Simulation summary

gas-phase EI fragmentation CH2FCH2F + e⁻ → [CH2FCH2]⁺ (rearrangement ion) + F + 2e⁻, parent molecule: 1,2-difluoroethane
functional: CCSD(T)//ωB97X-D3(BJ)
E_th (thermochemical, 0 K): 12.50 eV

gas-phase reaction Cd(OH)⁻ → Cd + OH⁻
functional: ωB97M-V//ωB97X-D3(BJ)
remark: not checked against measurements
dissociation energy at 0 K: 1.44 eV

substitutional defect Rh_Pt in an unsupported 1T-PtS2 sheet one monolayer thick
functional: hybrid DFT (HSE06)
remark: a hybrid suits the metal reservoir poorly; not checked against measurements
formation energy when neutral (from fcc Rh and fcc Pt): 0.64 eV

platinum (111) surface, bare before adsorption, with 11.2 × 10¹⁴ Br atoms/cm² adsorbed, reaction 1/2 Br2(g) → Br(surface), 0.80 nm^2 surface supercell
functional: r2SCAN+rVV10
remark: this method missed its lab check; a rebuilt layer, which a real surface needn't reach; r2SCAN+rVV10's magnetism here may be an artefact
mean energy change of the reaction on going from zero to this coverage: -1.21 eV
mean ΔE_rxn from 7.5 nm⁻² up to this coverage: -0.73 eV

2H-WSe2, Mo replacing W
functional: r2SCAN+rVV10 with HSE06 band edges
remark: a further charge may be stable
only thermodynamically stable charge state: 0.00 e

amorphous Ga2O3, Ga atom (bonded to 6 O; to 5 O without the defect; 3.86 Å from the defect) at an O vacancy holding two H (charge 0; as two H on metals; the missing O was bonded to 3 Ga; nearest metals Ga at 1.7 Å, Ga at 1.9 Å, Ga at 2.1 Å, Ga at 2.9 Å and Ga at 3.2 Å)
functional: HSE06 on r2SCAN geometries
remark: such values missed their lab check; a learned potential made the glass
⁷¹Ga quadrupole coupling C_Q (eQV_zz/h): 30.0 MHz

monoclinic HfO2, O self-interstitial, overall spin moment 0 μB when the defect charge is +2, 1 μB when it is +1
functional: DD-r2SCAN
mass-weighted atomic displacement between the relaxed +2 and +1 charge states: 4.89 amu^½ Å
maximum atomic displacement between charge states +2 and +1: 0.51 angstrom

otherwise H-covered Si(001)-2×1, with its top two layers of Ge, reaction Cl* + H* → HCl(g) (recombinative desorption) at neighbouring atoms of two dimers in one row (Ge-Cl and Ge-H), periodic surface cell, 2.36 nm²
functional: rev-vdW-DF2//r2SCAN+rVV10
remark: r2SCAN+rVV10 missed its lab check on barriers; the saddle may be that of another motion
ΔE‡: 1.69 eV
reverse activation barrier measured from the adsorbed final state: 0.02 eV
overall reaction barrier, maximum energy rise from any state to a subsequent state, including product desorption: 1.99 eV

SiI2 adsorbed on Si-terminated tetragonal WSi2(112)
functional: rev-vdW-DF2
remark: a pose with a barely broken bond is lower; some starts fell apart, so it may be short-lived
change in zero-point vibrational energy (ZPVE) upon adsorption: 0.04 eV
net adsorbate charge (Bader partitioning of the electron density): -0.11 e
adsorbate-induced work function change, one adsorbate per 1.24 nm²: 0.21 eV
maximum harmonic vibrational wavenumber of the adsorbate: 399 cm^-1

a-SiO2 slab with 4.1 surface OH per nm², reaction O-H* + RuO4 → O-RuO3(OH)* at a full inhibitor layer of 1,3-dimethylimidazol-2-ylidene (bound by IMe + H* → C5H9N2*; 0.7 per nm²), at a gas pressure of 10 Pa, in a 1.45 nm² simulation cell
functional: transition-state theory on optB88-vdW//r2SCAN+rVV10
remark: not checked against measurements; one patch of a glass that a learned potential made; the slab has a lower form; with estimated vibrations
common logarithm of the forward reaction rate coefficient (per second, from the adsorbed state) at 250 °C: -0.7

single Hf atom on freestanding 1T-ZrS2 monolayer with one S vacancy in the top S layer
functional: rev-vdW-DF2 on r2SCAN+rVV10 geometries
remark: the same calculation in r2SCAN+rVV10 missed its lab check; may not be converged
E_TS − E_free atom for penetration through the sheet: -4.00 eV
energy at the top of the pass-through path measured from the adatom state on the pristine monolayer: 1.61 eV

amorphous AlOF, top Al atom (originally bonded to 4 F and 2 O) carrying 3 NMe2 (the surface has 3 F fewer), on a reconstructed surface, cell area 1.39 nm²
functional: r2SCAN+rVV10
remark: a state may be metastable; one site of one small amorphous model
Bader atomic charge of Al: 2.55 e
total Bader charge on the ligands: -2.43 e
Δz(Al), outward positive: 0.34 angstrom
shortest Al–surface bond length: 1.88 angstrom
residual coordination number of the Al atom to the surface: 3

InGaZnO4 (#10), Re replacing Ga, Ga and Zn ordered in rows, charge +3, spin 1/2, about Cs symmetry, nucleus: O with 1 Re at 1.87 Å and 3 In at 2.34 to 2.38 Å, 1.87 Å from the atom with the most spin
functional: r2SCAN on HSE06 geometries
oxygen-17 quadrupole coupling constant (QCC): 2.41 MHz
spin density integrated over the atom's Voronoi cell: 0.084 electrons

(110) face of germanium capped with hydrogen atoms, reaction PH3(g) + H* → PH2* + H2(g) (exchange with a surface group; the two bonds swap partners) at a surface Ge atom, periodic surface cell, 1.36 nm²
functional: rev-vdW-DF2//r2SCAN+rVV10
remark: not checked against measurements
transition-state energy relative to the adsorbed state: 1.94 eV
transition state energy with respect to the isolated reactants: 1.79 eV
reverse activation barrier measured from the adsorbed final state: 2.16 eV
overall reaction barrier, maximum energy rise from any state to a subsequent state, including product desorption: 1.94 eV

HfZrO4 (#2), Si replacing Hf, alloy with ordered site occupancies
functional: DD-RSH-CAM
remark: a further charge may be stable
lowest thermodynamically stable charge state: -2 e

bare AlN(10-10), etch step CH3Cl(g) → CH3 (on 1 Al and 1 N) + Cl (on 1 Al) (CH3Cl breaking its C-Cl bond), 0.93 nm² cell
functional: RPBE//r2SCAN+rVV10
remark: not checked against measurements
adsorption energy of the pre-reaction complex (negative if exothermic): -0.39 eV
reaction energy ΔE_r (product relative to isolated reactants): -1.83 eV

an isolated pair of neutral Be and Zr atoms, lowest electronic state found, head-on collision, by centre-of-mass energy
functional: scalar-relativistic r2SCAN
remark: not checked against measurements
r_min at 300 eV: 0.543 angstrom
r_min at 1000 eV: 0.3493 angstrom
r_min at 3000 eV: 0.206 angstrom

gaseous WF6(PMe3), name: hexafluoro(trimethylphosphine)tungsten
functional: ωB97M-V//ωB97X-D3(BJ)
tungsten 5d content of the orbital containing the added electron in the fragmented negative ion: 65 %
fluorine 2p content of the orbital containing the added electron in the fragmented negative ion: 28 %
fraction of the fragmented anion's excess-electron orbital lying outside the occupied free-atom shells: 7 %
square root of the mean-square radius of the fragmented anion's excess-electron orbital: 1.4 angstrom

amorphous In-Zn oxide (In:Zn = 1:2), Zn atom (bonded to 4 O at 1.91 to 2.05 Å), defect-free, quenched sample 2
functional: LAK on r2SCAN geometries
remark: such values missed their lab check; a learned potential made the glass
QCC C_Q for Zn-67: 40.6 MHz

the reaction MoO2(NH3)Br2* → MoO2(NH3)Br* + Br* on Mo/N-terminated β-Mo2N(001)
functional: harmonic transition-state theory on RPBE//rev-vdW-DF2
remark: further bonds break past the saddle
log10 of the forward rate constant in s⁻¹ at 200 °C: 7.5
log10 of the forward rate constant in s⁻¹ at 300 °C: 8.5
log10 of the forward rate constant in s⁻¹ at 400 °C: 9.2
log₁₀(k_−1/s⁻¹), reverse step, per site with θ = 1 for each reacting adsorbate, T = 300 °C: 8.7

LiRh2Si2 (#127), cell and coordinates from the r²SCAN meta-GGA
functional: r2SCAN + SOC + Boltzmann transport with a constant mean free path
remark: not checked against measurements
orbital MR (B ⊥ I, Bλ = 100 T nm, three-axis average): 2.2 %
orbital MR (B ⊥ I, Bλ = 1000 T nm, three-axis average): 48 %
longitudinal orbital magnetoresistance Δρ/ρ at Bℓ = 100 T nm, averaged over three axes: 0.85 %
longitudinal orbital magnetoresistance Δρ/ρ at Bℓ = 1000 T nm, averaged over three axes: 17 %

fcc Cu asymmetric Σ75 grain boundary (3 -4 0)/(2 -11 10) (52.2°) with interstitial N, stability rank 2 (of 90 sites, from the most stable down) by ML interatomic potential, 1.04 solute atoms per nm² of area
functional: DFT (r2SCAN)
remark: may depend on the cell's size
d_min(N-Cu): 1.96 angstrom
nitrogen solute charge by Bader partitioning: -1.18 e
volume of the N solute's Voronoi cell: 8.6 Å³

host O atom near the interface of a-HfO2 on a-In2O3, 2.6 Å into the amorphous In2O3 from interface 2, total charge +1, reaction: O-H → H on another O, sought towards the channel's middle
functional: DFT (r2SCAN)
remark: one path at one site in one model; not checked against measurements
forward reaction barrier: 0.11 eV

hydroxylated wurtzite ZnO(0001) slab carrying 5.6 bridging OH groups per square nanometer, band of the bend of OH bonded to three Zn (the lower in wavenumber of 2 such; one mode per cell) at the reacting site after the step O-H* + SiMe3(NMe2) → O-SiMe3* + HNMe2, supercell cross-section 1.1 nm²
functional: r2SCAN+rVV10
remark: not checked against measurements; the slab has an unscreened polarization field; the product may have lower forms
I_IR per cell (E ⊥ surface): 2.3 km/mol

Al,Ta-codoped polar orthorhombic Hf0.5Zr0.5O2 (Pca2₁) with 3.12% Al and 3.12% Ta on the cation sites, stress-free, Hf15Zr15AlTaO64 SQS supercell, one configuration
functional: r2SCAN+rVV10
CN_eff(Ta): 6.5
average bond length of Ta: 2.042 angstrom
CN_eff(O): 3.4
average bond length of O: 2.125 angstrom

α-Al2O3, Se replacing O, overall spin moment 0 μB when the defect charge is +2, 1 μB when it is +1
functional: HISS
remark: one charge is never the lowest (negative U); this method missed its lab check
(2+/+) CTL above the VBM: 2.99 eV
(2+/+) CTL below the CBM: 6.45 eV

a-Ta2O5 slab with 4.7 surface OH per nm², reaction O-H* + RuCpEt(CO)2 → O-Ru(C5H5)(CO)2* + C2H6 (RuCpEt(CO)2 = dicarbonyl(cyclopentadienyl)(ethyl)ruthenium), at a gas pressure of 10 Pa, in a 1.27 nm² simulation cell
functional: transition-state theory on rev-vdW-DF2//r2SCAN+rVV10
remark: this method missed its lab check on sticking probabilities; one patch of a glass that a learned potential made; the slab has a lower form
log10 of the net rate per site in s⁻¹ at 150 °C, ignoring competing reactions: -2.4
log10 of the net rate per site in s⁻¹ at 250 °C, ignoring competing reactions: -2.3
log10 of the net rate per site in s⁻¹ at 350 °C, ignoring competing reactions: -2.2
log10 of the net rate per site in s⁻¹ at 450 °C, ignoring competing reactions: -2.1

superlattice of alternating rutile TiO2 and ZrO2 layers in the (101) orientation, 1 and 1 cation planes in turn, stress-free, space group Pc, the ideal rutile cell's axes, single domain at 0 K and fixed strain
functional: DFT (PBEsol)
remark: the same calculation in r2SCAN+rVV10 missed its lab check; the cell is polar, so this may be a frozen ferroelectric's response; undoped rutile TiO2 comes out much too soft
effective dielectric permittivity across the layers for a field swing of ±1 MV/cm: 66.0
polarization induced by 1 MV/cm (normal to the layers, in the stiffer sense): 5.65 μC/cm²
energy density stored at 1 MV/cm (normal to the layers, in the stiffer sense): 2.80 J/cm³
polarization induced by 1 MV/cm (normal to the layers, in the softer sense): 5.86 μC/cm²
energy density stored at 1 MV/cm (normal to the layers, in the softer sense): 2.89 J/cm³

gas-phase reaction InCl2(O2CH) → InHCl2 + CO2
functional: transition-state theory on ωB97M-V//PBE0-D3(BJ)
remark: not checked against measurements
log10 of the high-pressure-limit rate constant in s⁻¹ at 200 °C: -4.5
log10 of the high-pressure-limit rate constant in s⁻¹ at 300 °C: -1.3
log10 of the high-pressure-limit rate constant in s⁻¹ at 400 °C: 1.0

gas-phase dissociative electron attachment e⁻ + CoCl2(NHMe2) → CoCl(NHMe2) + Cl⁻
functional: B2GP-PLYP-D3(BJ)//ωB97X-D3(BJ)
remark: not checked against measurements; spin-contaminated
E_th (thermochemical, 0 K): 0.01 eV

Mo interstitial in a-Ru46W28N26, starting positions at the largest voids, after relaxation, mean over sites
functional: DFT (r2SCAN)
remark: not checked against measurements; a learned potential made the glass
formation energy with μ_Mo = E(bulk Mo): 0.27 eV

wurtzite ZnO alloyed with Mg at 25% of cation sites, where Mg-containing and Mg-free basal cation planes alternate, σ = 0, Zn36Mg12O48 supercell
functional: DFT (LDA)
remark: not checked against measurements
kt²: 10.7 %